First-principles data

HSE06-D3(BJ)//r2SCAN+rVV10 with a ωB97M-V cluster correction run on H-terminated Si(111) (one H per surface Si atom), etch step (*Si)GeH2Cl + HCl(g) → *SiH + GeH2Cl2(g) (HCl breaking the last Ge-Si back bond), 1.15 nm² supercell (remark: not checked against measurements) finished: adsorption energy before reaction (negative if bound) = -0.25 eV, reaction energy (from the separated reactants to the separated products) = -0.08 eV, reaction energy (from the separated reactants to the adsorbed products, before desorption) = -0.38 eV, desorption energy of the gaseous product = 0.30 eV